Computed values

Calculations on the Nb-Co-Al compound Nb2Co3Al [P6_3/mmc, #194] with DFT (r2SCAN) yield a compression modulus of 222 GPa. Calculations on the Pt-Cu compound Pt3Cu2 [R-3m, #166] with PET-MAD-S 1.6 (machine-learned potential) yield a compression modulus of 214 GPa. With DFT-PBEsol, we obtain for LaHO2 [P2_1/m, #11] a compression modulus of 93 GPa. Calculations on the Ti-Fe-Co-Zn compound Ti6FeCo3Zn2 [I4mm, #107] with PET-OMat-S (machine-learned potential) yield a compression modulus of 139 GPa. With PET-OMat-S (machine-learned potential), we obtain for the Ba-Ca-Zn compound Ba4CaZn [P4/mmm, #123] a compression modulus of 11 GPa. With MACE-MPA-0 (machine-learned potential), we obtain for the Ir-Pt compound Ir4Pt5 [I4/mmm, #139] a compression modulus of 299 GPa. Calculations on Sr2RuCuO6 [I4/m] with DFT (r2SCAN) (remark: doubtful: it relaxed to a cell whose proportions differ from the given one's by over 8%) yield a compression modulus of 153 GPa. With SevenNet-0+D3(BJ) (machine-learned potential), we obtain for La2Sb4O8BrCl [I4/mmm, #139] a compression modulus of 66 GPa. With PET-OMat-S (machine-learned potential), we obtain for the Cu-Ag-Au-Al compound Cu3Ag4AuAl [Cm, #8] a compression modulus of 107 GPa. With DFT (r2SCAN), we obtain for MgHg3SeTe3 [Pmm2] a compression modulus of 41 GPa. Calculations on the Ti-Cr-Co compound Ti2CrCo [P4/mmm, #123] with MACE-MPA-0 (machine-learned potential) yield a compression modulus of 169 GPa. With PET-MAD-S 1.6 (machine-learned potential), we obtain for YSc5SiSe3S2 [Cm] a compression modulus of 82 GPa. Calculations on Y6In3O2 [I4/mmm] with DFT-PBEsol yield a compression modulus of 72 GPa. With MEAM (force field), we obtain for V7Co6 [R-3m] a compression modulus of 168 GPa. With DFT (r2SCAN), we obtain for CaYS2 (calcium yttrium sulfide) [C2/m, #12] a compression modulus of 79 GPa. Calculations on Pd3Ni2 [C2/c] with DFT-PBEsol yield a compression modulus of 208 GPa.